Calculated properties

Q: What does r2SCAN+rVV10 with PBEsol's Born charges and ε∞ give for (Be + Sb)-doped rutile TiO<sub>2</sub> (8-f.u. cell, Ti sites substituted with 1 Be and 2 Sb) (minimum-energy configuration among those tried, relaxed to σ = 0, SG P1, ideal rutile axes a ≤ b, one domain, 0 K, constant strain) (remark: this method missed its lab check; the rutile cell is partly reconstructed; the cell is polar, so this may be a frozen ferroelectric's response; undoped rutile TiO2 comes out much too soft)?
A: The lowest principal static dielectric constant is 23.3, the second-largest eigenvalue of the total (electronic + ionic) dielectric tensor is 37.2 and the static dielectric constant κ along the highest-permittivity principal axis is 48.6.

Q: What does LAK on r2SCAN geometries give for an H on metal at interstitial H (charge -1) in low-density a-InGaZnO<sub>4</sub> model with ρ = 5.24 g·cm⁻³ (remark: such values missed their lab check, which had only other elements; a learned potential made the glass; some sites aren't minima in HSE06; some sites include a lasting rearrangement of the glass; most sites probably have a lower form)?
A: The mean magnitude of the ²H quadrupolar coupling constant C_Q over 32 sites is 0.062 MHz, the lower end of the range of ²H C_Q magnitudes at 32 sites is 0.029 MHz, the magnitude of the ²H NQCC C_Q, highest of 32 sites is 0.089 MHz, the 1σ dispersion in the magnitude of C_Q (e²qQ/h) for ²H over 32 sites is 0.015 MHz, the size of the quadrupole coupling C_Q of ²H (mean over the 6 sites where it's bonded to 1 Ga) is 0.075 MHz and the size of the quadrupole coupling C_Q of ²H (mean over the 5 sites where it's bonded to 1 In) is 0.054 MHz.

Task: estimate the PBE0-D3(BJ)//ωB97X-D3(BJ) result for the gas-phase dissociation CBr3I → CBr3 + I (remark: not checked against measurements).
Answer: D_0 1.56 eV

Q: What does CCSD(T)//ωB97X-D3(BJ) give for gaseous InCl2I (name: dichloroiodoindium) (remark: not checked against measurements)?
A: The vertical IE is 10.23 eV, the ionization energy (adiabatic) is 9.73 eV and the adiabatic electron affinity (EA_a) is 2.40 eV.